Simulation summary

compound & symmetry & method & calculated energy gap [eV] \\
\hline
Sc₃B & R3̄m, No. 166 & r²SCAN & 0.0 \\